Computed values

InBi (space group P6<sub>3</sub>/mmc) was studied in PBE (remark: doubtful: it includes the strain energy of another functional's geometry), where its ΔE (vs. P4/nmm phase) equals 87.02 meV per atom.
Cd<sub>2</sub>Mg<sub>2</sub>ZnTe<sub>5</sub> (space group R3m) was studied in SevenNet-0 (machine-learned potential), where its c<sub>44</sub> equals 10.16 GPa, its Hill-averaged Poisson ratio equals 0.358, its isotropic aggregate V<sub>P</sub> equals 3.307 km s⁻¹, its polycrystalline transverse sound velocity equals 1.554 km s⁻¹ and its θ<sub>D</sub> from the mean sound velocity equals 160.5 K.